Calculated properties

Within ωB97X-D3(BJ), gaseous AsOF3 (name: trifluorooxoarsenic) is found to have an internuclear separation R(As–O) of 1.587 Å, an As–F interatomic distance (central atom to ligand) of 1.682 Å, a F–As–F angle of 99 degrees and a F–As–O valence angle of 118 degrees.
Within B3LYP-D4/C-PCM, the second transition state in the aqueous cleavage of the As-O bond of As(OH)2-OAs(OH)2 (a cluster model of the native oxide of a III-V compound of As) by F⁻ (3 further explicit waters, etchant at 1 mol/L, associative path; at this point: As-O breaks) is found to have an interatomic distance r(As-O) for the bond to the departing group of 3.267 Å and an imaginary frequency (absolute value) of 59 cm-1.
Within ωB97X-D3(BJ), gaseous As(OMe)3⁺ (doublet, cation of: trimethoxyarsine) is found to have an As–O interatomic distance (central atom to ligand) of 1.711 Å and an O–As–O angle of 106 degrees.